## scheelite scandium vanadate, zinc-for-scandium substitution, 1/10 substitution
LDA results
remark: doubtful: it includes the strain energy of another functional's geometry
ΔE_sub: 8.2 eV

## Ba3NbFe2O9 [P-3m1], rhodium-for-iron substitution, 1/4 substitution
r2SCAN results
ΔE_sub: 1.5 eV

## Sn4GeSi3 [Amm2], Al substituting for Ge, 1 in 4
HSE06 results
remark: doubtful: it includes the strain energy of another functional's geometry
ΔE_sub: 0.7 eV

## HgP2 [P4_32_12], antimony-for-phosphorus substitution (next to 2 P), 1/32 substitution
PBEsol results
ΔE_sub: 0.6 eV

## BaSc2ZrO6 [Pmn2_1], lead-for-barium substitution, 1/4 substitution
SCAN+rVV10 results
remark: doubtful: it includes the strain energy of another functional's geometry
ΔE_sub: 4.2 eV

## pyrite-type GeN2, chlorine-for-germanium substitution, 1/8 substitution
PBEsol results
ΔE_sub: 7.2 eV

## BaMg2P2 [I4/mmm], tellurium-for-phosphorus substitution, 1/18 substitution
PET-OMat-S (machine-learned potential) results
ΔE_sub: 0.0 eV

## VNbO4 [Pbcn], Mg substituting for V, 1 in 8
HSE06 results
ΔE_sub: 0.6 eV

## FePd2Ni7 [P2/m], Co substituting for Pd, 1 in 6
MACE-MPA-0 (machine-learned potential) results
ΔE_sub: -0.1 eV

## KAg2 [P63/mmc], Rb substituting for K, 1 in 12
MACE-MPA-0 (machine-learned potential) results
ΔE_sub: 0.2 eV

## manganese aluminum boride MAB phase [Cmmm], magnesium-for-aluminum substitution, 1/5 substitution
r2SCAN results
ΔE_sub: 1.0 eV

## La5Rh2Bi [Fmmm], antimony-for-bismuth substitution, 1/4 substitution
MS-B86bl results
remark: doubtful: it includes the strain energy of another functional's geometry
ΔE_sub: -0.4 eV